First-principles data

Sc3Cu2Ga3 [Cmcm], Ge substitutional on Ga (Ge_{Ga}) (10-fold site), 1 out of 18; r2SCAN meta-GGA; unit cell dimension a 4.111 Å; b 9.886 Å; c 13.60 Å; average distance from the impurity site to the 10 nearest atoms 2.770 Å; per-atom volume change ΔV/V_0 -0.083 %
LaRh4Sn6 [I-42m], Pb substitutional on Sn (Pb_{Sn}) (site 1 of 2), 1 out of 18; DFT (PBEsol); near-Fermi-level density of states (DOS, window half-width ≈ 0.4 eV) 0.469 states/eV per atom
Y3CuSiS7 [P63], Sb substituting for S (site 2 of 3), 1 in 14; r2SCAN meta-GGA; net spin magnetic moment per cell 1 μB; max. atomic spin moment m_s 0.218 μB
Ca2MnBr6, neutral Mn-on-Ca antisite defect (Mn_{Ca}) in a sheet, supercell size: 27 atoms, reference: pure elements; r2SCAN meta-GGA; formation energy E_f 3.24 eV
YZr2Pt9 [P4/mmm]; r2SCAN+SOC; near-Fermi-level density of states (DOS, window half-width ≈ 0.4 eV) 0.363 states/eV per atom
BaSrSi3 [Amm2]; PET-OMat-S (machine-learned potential); E_f -0.37 eV per atom
PbSn3SeS3 [Cm]; SOGGA (remark: doubtful: it includes the strain energy of another functional's geometry); ΔE_mix vs. Pm PbSn3S4 and Pm PbSn3Se4 3.842 meV per atom
ScIn3Zn2N2 [Amm2]; r2SCAN meta-GGA; ρ 6.732 g cm⁻³; ⟨d_NN⟩ 2.412 Å; unit cell dimension a 4.462 Å; b 3.502 Å; c 17.30 Å; average distance between Sc and its 2 nearest neighbours 2.112 Å
Ag3Cu4 [P1], neutral Ag vacancy (next to 5 Ag and 7 Cu), 35-atom cell, Cu-rich; DFT (PBEsol); formation energy E_f 1.35 eV
Mg2ZnSi [Amm2], (010) face, 7.8 Å thick film; MS-PBEl; workfunction 3.99 eV
Pd4Au3Al [I4/mmm], neutral vacancy on the Au sublattice (V_{Au}) (next to 4 Au and 8 Pd), supercell size: 32 atoms, reference: pure elements; HSE06 hybrid DFT (remark: doubtful: it includes the strain energy of another functional's geometry); formation energy E_f 1.47 eV
Pb3Sn2STe4 [R3m]; r2SCAN meta-GGA; atomic volume 32.4 Å³/atom